First-principles data

tetragonal HfO₂ (001) surface (P4₂/nmc, no. 137)
functional: DFT (r2SCAN)
surface energy: 1.4 J m-2

triclinic S₆Sb₂Si₃ (P1̄, no. 2)
functional: r²SCAN+rVV10
atomic volume: 27 Å3/atom